Computed values

At the ωB97M-V//r²SCAN+rVV10 level, the reaction Al* + F* + Al(CH3)3(g) → Al(CH3)* + AlF(CH3)2(g) at a top Al atom (originally bonded to 6 F) on six-coordinate site of α-AlF3(01-12) (1.92 nm² cell) (remark: not checked against measurements) shows a reaction energy of the ligand uptake step of -0.05 eV.
According to r²SCAN+rVV10, the reaction HfH2* + F* + H2(g) → HfH3* + HF(g) at a top Hf atom (originally bonded to 6 F) on HfF4(-111) slab (1.78 nm² cell) (remark: not checked against measurements) has a reaction energy of the ligand uptake step of 2.08 eV.
According to RPBE//r²SCAN+rVV10, the reaction Ga(C2H5)2* + F* + Zn(C2H5)2(g) → Ga(C2H5)3* + ZnF(C2H5)(g) at a top Ga atom (originally bonded to 5 F) on GaF3(01-12) surface at its five-coordinated site (2.01 nm² cell) (remark: not checked against measurements; a state may be metastable) has a reaction energy of the ligand uptake step of 0.19 eV.
At the ωB97M-V//r²SCAN+rVV10 level, the reaction Mg* + PF3(g) → Mg(PF3)* at a top Mg atom (originally bonded to 5 Cl) on MgCl2(10-14) slab (1.56 nm² cell) (remark: not checked against measurements) shows a reaction energy of the ligand uptake step of -0.37 eV.
At the ωB97M-V//r²SCAN+rVV10 level, the reaction AlCl3* + THF(g) → AlCl3(THF)* at a top Al atom (originally bonded to 3 O) on clean (0001)-oriented α-Al2O3 slab (1.37 nm² cell) (remark: not checked against measurements; a state may be metastable) shows a reaction energy of the ligand uptake step of 1.27 eV.
According to RPBE//r²SCAN+rVV10, the reaction Hf* + F* + Hdmae(g) → Hf(dmae)* + HF(g) (dmae = 2-dimethylaminoethoxide) at a top Hf atom (originally bonded to 6 F; already out on the surface, 6.3 Å from its lattice site) on fluorine-terminated m-HfO2(-111) with a F surface density of 18.3 nm⁻² (in a rebuilt form of the surface, 1.31 nm² cell) (remark: not checked against measurements; the surface has many rebuilt forms, and lower ones may exist; the surface is metastable, as it has a lower form) has a reaction energy of the ligand uptake step of 1.34 eV.
According to rev-vdW-DF2//r²SCAN+rVV10, the reaction Pb* + NH3(g) → Pb(NH3)* at a top Pb atom (originally bonded to 7 F) on β-PbF2(111) (1.35 nm² cell) (remark: not checked against measurements) has a reaction energy of the ligand uptake step of -0.55 eV.
According to r²SCAN+rVV10, the reaction Hf* + pyridine(g) → Hf(py)* (py = pyridine) at a top Hf atom (originally bonded to 6 F) on amorphous HfOF2 (1.39 nm² cell) (remark: not checked against measurements; a state may be metastable; one site of one small amorphous model) has a reaction energy of the ligand uptake step of -1.39 eV.